DFT results

crystal	system	method	remark	core-electron binding energy shift ΔCEBE of In 3d from the In mean in the defect-free film [eV]
amorphous InGaZnO4	In atom (neighbours O at 2.15, 2.16, 2.25, 2.34 and 2.42 Å; H at 1.79 Å; nearest metal Zn at 3.06 Å; 1.79 Å from the defect) at an O vacancy holding one H (charge -1; as H on metal; the missing O was bonded to 1 In, 1 Ga and 1 Zn; nearest metals In at 1.8 Å, Zn at 1.9 Å, Ga at 2.1 Å, In at 2.7 Å and In at 3.5 Å)	HSE06 ΔSCF on r2SCAN geometries	not checked against measurements; a learned potential made the glass; it may ionize in a larger cell; metals trap two of the electrons, and in HSE06 such forms are almost never as stable as charge +1; without the cell's charged background, about 0.2 eV higher per unit of positive charge	-0.32